SevenNet-l3i5 (machine-learned potential) gives WMoIrCo [Pmmm, #47] (lattice fixed to that of WMoIrPt) (remark: without LO-TO splitting) an ω_max(Γ) of 146 cm⁻¹. r2SCAN meta-GGA gives Cd3Zn2Se2Te3 [R3m, #160] (-1.5% equibiaxial strain in (0001)) a calculated band-gap energy of 0.76 eV. DFT (PBEsol) predicts that Mg5InGa [P4/mmm, #123] (remark: without LO-TO splitting) has an ω_max(Γ) of 260 cm⁻¹. HISS predicts that La3MnSb [P4mm, #99] (remark: without LO-TO splitting) has an ω_max(Γ) of 349 cm⁻¹. SevenNet-0+D3(BJ) (machine-learned potential) gives CsAg2Cl3 [Immm, #71] a formation enthalpy of -1.09 eV per atom. r2SCAN meta-GGA predicts that BeCdSe2 [Cm, #8] (-1.5% equibiaxial strain in (010)) has a cell parameter a of 12.87 angstrom, a lattice parameter b of 3.964 angstrom, a c-axis lattice parameter of 6.953 angstrom, a density ρ of 5.291 g/cm3, an average nearest-neighbor distance ⟨dNN⟩ of 2.324 angstrom and a smallest first-neighbour distance of cadmium of 2.609 angstrom. DFT (PBEsol) gives ScGaAlN3 [P3m1] (+0.75% biaxial strain in the (0001) plane) a calculated lowest direct bandgap of 2.060 eV. rVV10 gives WSeTe [C2/m] (-3% biaxial strain in the (100) plane, other dimensions held) a calculated band-gap energy of 0.00 eV. DFT (PBEsol) predicts that CeOsSi3 [I4mm, #107] (remark: without LO-TO splitting) has an ω_max(Γ) of 423 cm⁻¹. r2SCAN+SOC gives YAu [Cmcm, #63] a N(E) within ~0.2 eV of EF of 0.659 states/eV per atom and an average Fermi velocity of 3.554 10⁵ m/s. r2SCAN meta-GGA predicts that scheelite-type ScVO4 [I41/a] (-1.5% biaxial strain in the (001) plane) has a strain along the (001) plane normal of 1.487 %. PET-OMAD-S (machine-learned potential) gives KBSiS4 [I-4] (remark: without LO-TO splitting) an ω_max(Γ) of 605 cm⁻¹. DFT (PBEsol) predicts that Ti4Pt4Pb3Si [Amm2, #38] has an atomic volume of 19.4 Å3/atom. DFT (PBEsol) predicts that AlInGa2N2As2 [Pm] (+3% biaxial strain in the (001) plane) has a calculated band-gap energy of 0.00 eV. HSE06 hybrid DFT predicts that InAl4Sb4As [Cm, #8] (remark: without LO-TO splitting) has an ω_max(Γ) of 339 cm⁻¹. MACE-MPA-0 (machine-learned potential) predicts that Zr2Al3Ge [Pmm2, #25] has a B0 of 116 GPa.